First-principles data

When hexagonal Ti3Sn is calculated with DFT-PBEsol, the formation energy is -0.36 eV atom⁻¹.

We ran AM05 on orthorhombic MgZn2Te3 [C222_1, No. 20] (remark: doubtful: it includes the strain energy of another functional's geometry) and found that its formation energy is -0.45 eV atom⁻¹.

We ran PET-OMat-S (machine-learned potential) on monoclinic TaNbS4 [C2/m, No. 12] (remark: doubtful: it includes the strain energy of another functional's geometry) and found that its formation energy is -1.03 eV atom⁻¹.

When orthorhombic Pd8Zn3P2 [Cmmm, No. 65] is calculated with DFT-r2SCAN, the formation energy is -0.47 eV atom⁻¹.

When Sc3Pt2Sn3 [P-62m] is calculated with PET-OMat-S (machine-learned potential), the formation energy is -0.91 eV atom⁻¹.

We ran DFT (LDA) on Co4Pt5Zn [P4/mmm] and found that its formation energy is -0.13 eV atom⁻¹.

We ran DFT-HSE06 on Sc2AsTe [P63/mmc] (remark: doubtful: it includes the strain energy of another functional's geometry) and found that its formation energy is -1.55 eV atom⁻¹.

We ran DFT-PBEsol on tetragonal Zr2Ti4CrN7 [I4/mmm, No. 139] (remark: not the ground state) and found that its formation energy is -1.67 eV atom⁻¹.

We ran PET-OMAD-S (machine-learned potential) on monoclinic TiHf2TaSe8 [P2/m, No. 10] (remark: doubtful: it includes the strain energy of another functional's geometry) and found that its formation energy is -1.13 eV atom⁻¹.

We ran vdW-DF-C09 on Sc2In2GaN5 [R3m] and found that its formation energy is -1.09 eV atom⁻¹.

We ran DFT-PBEsol on wurtzite-stannite Ag2HgSnSe4 and found that its formation energy is -0.20 eV atom⁻¹.

We ran DFT (LDA) on tetragonal SrSc2In3 [P4/mmm, No. 123] (remark: doubtful: it includes the strain energy of another functional's geometry) and found that its formation energy is -0.49 eV atom⁻¹.

We ran BEEF-vdW on monoclinic Au4Cu5Zn [C2/m, No. 12] (remark: doubtful: it includes the strain energy of another functional's geometry) and found that its formation energy is -0.03 eV atom⁻¹.

We ran DFT-r2SCAN on orthorhombic Na3BaCa2Sb2Bi [Amm2, No. 38] and found that its formation energy is -0.95 eV atom⁻¹.

We ran MACE-MPA-0 (machine-learned potential) on KMnSbI6 [P312] and found that its formation energy is -0.81 eV atom⁻¹.

When monoclinic Sr4Ni2AgAuAl8 [Cm, No. 8] is calculated with DFT-HSE06 (remark: doubtful: it includes the strain energy of another functional's geometry), the formation energy is -0.42 eV atom⁻¹.

We ran DFT-HSE06 on Fe3Ir8 [C2/m] (remark: doubtful: it includes the strain energy of another functional's geometry) and found that its formation energy is -0.14 eV atom⁻¹.

We ran PET-OMat-S (machine-learned potential) on rhombohedral Fe3CoNi4 [R3m, No. 160] and found that its formation energy is 0.02 eV atom⁻¹.

When orthorhombic ZrIBr2 [Cmcm, No. 63] is calculated with DFT (LDA) (remark: doubtful: it includes the strain energy of another functional's geometry), the formation energy is -1.60 eV atom⁻¹.

We ran DFT-r2SCAN on Rb5K3Th2Se8 [P1] and found that its formation energy is -1.60 eV atom⁻¹.

We ran PET-OMat-S (machine-learned potential) on rhombohedral Mg2HgZn2Se5 [R3m, No. 160] and found that its formation energy is -0.80 eV atom⁻¹.

We ran PET-OMat-S (machine-learned potential) on tetragonal RuRh2Pt [I4/mmm, No. 139] and found that its formation energy is -0.01 eV atom⁻¹.

We ran r2SCAN+SOC on orthorhombic CaRu2Ga3 [Cmcm, No. 63] (remark: doubtful: it includes the strain energy of another functional's geometry) and found that its formation energy is -0.43 eV atom⁻¹.

When FeGeOSe [Pca21] is calculated with BEEF-vdW (remark: not the ground state), the formation energy is -0.57 eV atom⁻¹.